| formula | symmetry | case | method | remark | result |
|---|---|---|---|---|---|
| hexagonal 2H-WS₂ (P63/mmc) with S sites 2.08% occupied by N (7.7×10²⁰ dopants/cm³) | - | bulk layered crystal, periodic array of neutral dopants, at the undoped r2SCAN+rVV10 lattice, no spin-orbit coupling | r2SCAN on r2SCAN+rVV10 geometries | not checked against measurements | shift of the valence band edge on doping (aligned at the host's cores) 0.169 eV; spectral weight kept by the valence band edge 82 %; share of the valence band edge on N 5.0 %; shift of the conduction band edge on doping (aligned at the host's cores) 0.065 eV; spectral weight kept by the conduction band edge 94 %; share of the conduction band edge on N 0.2 % |
| Si0.5Ge0.5(100)-(2×1), with one Cl on each dimer atom | - | etch step (*Ge)(*GeCl)(*Si)SiCl + HCl(g) → (*Ge)(*Si)SiCl2 + *GeHCl (HCl breaking the Si-Ge dimer bond), 1.22 nm² cell | RPBE//r2SCAN+rVV10 | not checked against measurements; one random arrangement of the alloy | adsorption energy before reaction (negative if bound) 0.05 eV; reaction energy (from the separated reactants to the product) 0.79 eV |
| amorphous In-Ga-Zn-O (In:Ga:Zn = 3:2:1) | - | O atom (neighbours Ga at 1.80 Å (which has 3 O), In at 2.13 Å (6 O), In at 2.61 Å (6 O); 3.09 Å from the defect) at an O vacancy (charge +1; the missing O was bonded to 2 In and 2 Ga; nearest metals Ga at 1.8 Å, Ga at 1.9 Å, In at 2.2 Å, In at 2.4 Å and Ga at 3.5 Å) | LAK on r2SCAN geometries | not checked against measurements; a learned potential made the glass; this form is never the stable one in HSE06 | isotropic ¹⁷O hyperfine coupling -50.2 MHz; principal ¹⁷O hyperfine value (smallest in size) -37.2 MHz; principal ¹⁷O hyperfine value (middle in size) -37.3 MHz; principal ¹⁷O hyperfine value (largest in size) -76.1 MHz |
| decomposition of surface-bound RuO(OH) to surface-bound RuO and OH on aluminum-terminated RuAl(100) | - | - | r2SCAN+rVV10//rev-vdW-DF2 | the same calculation in rev-vdW-DF2 missed its lab check | activation barrier from the adsorbed reactant 0.84 eV |
| a-Al₂O₃-coated a-InGaZnO₄ | - | In atom (bonded to 4 O at 2.07 to 2.29 Å and 1 N at 2.14 Å; bonded to the added N; 1.1 Å into the amorphous InGaZnO4 from the interface) at an O vacancy with added N (charge -1; 2.5 Å into the amorphous InGaZnO4 from the interface) in a stack | r2SCAN ΔSCF on HSE06 geometries | atoms' shifts narrowly missed their lab check; one small model of the interface; includes a wider rearrangement of the stack | core-level In 3d binding-energy shift (relative to the same atom without the defect) -0.70 eV |
| tetragonal niobium phosphide | I4₁md | - | RPBE on rescaled r2SCAN geometries | not checked against measurements | bulk ballistic conductance per area at 300 K (along [1-10]) 0.0684 ×10¹⁵ S/m² |
| CaF₂(111) | - | top Ca atom (originally bonded to 7 F) carrying 2 hfac (the surface has 2 F fewer), 1.52 nm² cell | r2SCAN+rVV10 | - | Bader charge of the Ca atom 1.70 e; total Bader charge of the ligands -1.76 e; outward displacement of the Ca atom 0.20 Å; length of the Ca atom's shortest bond to the surface 2.31 Å; number of the Ca atom's remaining bonds to the surface 5 |
| amorphous InGaZnO4 of low density (5.53 g/cm³) | - | O atom (neighbours Zn at 1.96 Å (which has 4 O), Zn at 2.09 Å (4 O), In at 2.11 Å (5 O), In at 2.30 Å (5 O)), defect-free, quenched sample 7 | r2SCAN ΔSCF | not checked against measurements; a learned potential made the glass | core-level O 1s binding-energy shift (relative to its element's mean in the defect-free film) 0.31 eV |